{"compound": "TiNbMnRu", "space_group": "P4mm, no. 99", "system": "substitutional Re impurity at the Mn site, 1 in 8", "method": "r2SCAN+rVV10", "substitutional energy [eV]": -0.49}
{"compound": "ZrNi2Si2", "space_group": "I4/mmm, no. 139", "system": "substitutional Li impurity at the Si site, 1 in 10", "method": "HSE06 hybrid DFT", "substitutional energy [eV]": 2.68}
{"compound": "AgCu2PS4", "space_group": "Pmn2_1, no. 31", "system": "substitutional Pb impurity at the Ag site, 1 in 4", "method": "HSE06 hybrid DFT", "remark": "doubtful: it includes the strain energy of another functional's geometry", "substitutional energy [eV]": 1.43}
{"compound": "Mg2Cu3Ge", "space_group": "R-3m, no. 166", "system": "substitutional Al impurity at the Ge site, 1 in 4", "method": "DFT (PBEsol)", "substitutional energy [eV]": -0.32}
{"compound": "AgIBr2", "space_group": "C2/m, no. 12", "system": "substitutional Hg impurity at the Ag site, 1 in 8", "method": "MACE-MPA-0+D3(BJ) (machine-learned potential)", "substitutional energy [eV]": -0.08}
{"compound": "Ge3Bi2Te6", "space_group": "Cm, no. 8", "system": "substitutional I impurity at the Te site (site 4 of 6), 1 in 18", "method": "rVV10", "substitutional energy [eV]": -0.10}
{"compound": "romarchite (SnO)", "system": "substitutional Ag impurity at the Sn site, 1 in 16", "method": "DFT-LDA", "remark": "doubtful: it includes the strain energy of another functional's geometry", "substitutional energy [eV]": 2.28}
{"compound": "FeF3", "space_group": "I4_1/amd, no. 141", "system": "substitutional Co impurity at the Fe site, 1 in 8", "method": "r2SCAN meta-GGA", "substitutional energy [eV]": 1.82}